Calculations on TiS₂ (P3̄m1, trigonal) with GFN1-xTB (tight binding) (remark: doubtful: it relaxed to a cell whose proportions differ from the given one's by over 8%) yield a density of states within about 0.4 eV of the Fermi energy of 0.582 states/eV per atom.
With DFT (PBEsol), we obtain for Zr3WRu2Si3 (Amm2) a density of states within about 0.4 eV of the Fermi energy of 0.393 states/eV per atom.